{"formula": "an isolated pair of neutral Ge and Re atoms", "case": "lowest electronic state found, head-on collision, by centre-of-mass energy", "xc": "scalar-relativistic r2SCAN", "remark": "not checked against measurements", "distance of closest approach r_0 at E = 300 eV [Å]": 0.892, "distance of closest approach r_0 at E = 1000 eV [Å]": 0.665, "distance of closest approach r_0 at E = 3000 eV [Å]": 0.4919}
{"formula": "3C-SiC", "sg": "F-43m", "case": "Pd on C's site, charge +2", "xc": "r2SCAN", "off-center displacement of Pd [Å]": 0.01}
{"formula": "the reaction ScI3* + H* → ScI2* + HI* on Sc/Si-terminated ScSi(010) (axes c < a < b)", "xc": "harmonic transition-state theory on rev-vdW-DF2", "remark": "this method missed its lab check on barriers; close to its periodic image, so may depend on the cell's size; no saddle, and the path may rise further", "log10 k_fwd (s⁻¹ per site, unit coverages) at 200 °C": -16.6, "log10 k_fwd (s⁻¹ per site, unit coverages) at 300 °C": -11.2, "log10 k_fwd (s⁻¹ per site, unit coverages) at 400 °C": -7.3, "log10(k_rev/s⁻¹) at 300 °C, per site at unit coverages": 13.1}
{"formula": "the reaction Mo(CH3NCH2)(N(CH3)2)3* → Mo(N(CH3)2)3* + CH3NCH2* on Si-terminated Mo3Si(110)", "xc": "harmonic transition-state theory on r2SCAN+rVV10//rev-vdW-DF2", "remark": "the same calculation in rev-vdW-DF2 missed its lab check on barriers", "log10 of the forward rate coefficient in s⁻¹ at 200 °C": 9.4, "log10 of the forward rate coefficient in s⁻¹ at 300 °C": 10.1, "log10 of the forward rate coefficient in s⁻¹ at 400 °C": 10.5, "log10(k_rev/s⁻¹) at 300 °C, per site at unit coverages": 3.2}
{"formula": "zinc-blende SiGe", "sg": "F-43m", "case": "Se on Si's site, an ordered alloy, in its lowest form at each charge", "xc": "HSE06", "remark": "not checked against measurements", "charge-state +2 relaxation volume, Fermi level pinned to the valence band edge [Å³]": 9.5, "Ω_rel for q = +2 with E_F at the conduction-band minimum [Å³]": 3.9, "∂E^f/∂ε_biax, (001) plane, tensile ε > 0, q = +2, E_F = VBM [meV/%]": -66, "first derivative of the defect formation energy with respect to tensile strain, [110] uniaxial stress, q = +2, Fermi level pinned at the top of the valence band [meV/%]": -31}
{"formula": "single Ru atom adsorbed on clean TaC(100)", "xc": "RPBE", "remark": "the same calculation in r2SCAN+rVV10 missed its lab check on metal adatoms", "E_ads (vs. isolated atom, negative = bound) [eV]": -4.196}
{"formula": "gas-phase reaction In(vinyl)3 → In(vinyl)2 + vinyl", "xc": "ωB97M-V//PBE0-D3(BJ)", "remark": "not checked against measurements", "BDE_298 [kJ mol⁻¹]": 306.7, "Gibbs free energy change of the reaction at 298 K and 1 bar [kJ mol⁻¹]": 252, "Gibbs free energy change of the reaction at 500 K and 1 bar [kJ mol⁻¹]": 212, "Gibbs free energy change of the reaction at 700 K and 1 bar [kJ mol⁻¹]": 173}
{"formula": "CH3C(C)O adsorbed on Ru(0001)", "xc": "rev-vdW-DF2", "d_min(C–Ru), adsorbate C to surface Ru [Å]": 2.00, "d_min(O–Ru), adsorbate O to surface Ru [Å]": 2.10, "longest C-C bond length in the adsorbate [Å]": 1.50, "d(C–H) in the adsorbate [Å]": 1.10, "d(C–O) in the adsorbate [Å]": 1.33}
{"formula": "underdense amorphous InGaZnO4 of density 5.24 g/cm³", "case": "O atom (bonded to 1 Ga and 2 Zn; 3.27 Å from the defect) at interstitial H (charge +1; as a hydroxyl; nearest metals Ga at 2.4 Å, Zn at 2.7 Å, Zn at 2.9 Å, Zn at 2.9 Å and Ga at 3.1 Å)", "xc": "r2SCAN", "remark": "such values missed their lab check; a learned potential made the glass", "electric quadrupole coupling constant C_Q of the O-17 nucleus [MHz]": 5.22, "η (EFG)": 0.66}
{"formula": "slab model of the orthorhombic Pca21 HfO2 (111) surface (free-standing, 5 cation layers)", "case": "polar c axis, 1 O²⁻ moved from the negative face to the positive face per 1×2 surface supercell of 90 Å²", "xc": "r2SCAN+rVV10", "remark": "not checked against measurements", "mean metal–ligand bond distance ⟨d⟩ in metal layer 1 numbered from the positive polar face [Å]": 2.116, "mean metal–ligand bond distance ⟨d⟩ in metal layer 2 numbered from the positive polar face [Å]": 2.131, "mean metal–ligand bond distance ⟨d⟩ in metal layer 3 numbered from the positive polar face [Å]": 2.131, "mean metal–ligand bond distance ⟨d⟩ in metal layer 4 numbered from the positive polar face [Å]": 2.129, "mean metal–ligand bond distance ⟨d⟩ in metal layer 5 numbered from the positive polar face [Å]": 2.102}
{"formula": "conversion of Mo(NH)(OH)* and H* to Mo(NH)* and H2O* on the mixed Mo–N termination of β-Mo2N(001)", "xc": "harmonic transition-state theory on rev-vdW-DF2", "remark": "this method missed its lab check on barriers; the program warned about an electronic state; probably too high; only an estimate, as no saddle converged", "log10(k_rev/s⁻¹) at 300 °C, per site at unit coverages": 7.8}
{"formula": "Al substituting for one Si atom at a depth of 4.6 Å in Si/Ti-terminated C54-TiSi2(131)", "case": "indexed with a < b < c", "xc": "r2SCAN+rVV10 on rescaled rev-vdW-DF2 geometries", "remark": "the same calculation in rev-vdW-DF2 missed its lab check on pure metals", "substitution energy of Al for Si relative to bulk Al and bulk Si [eV]": 0.39}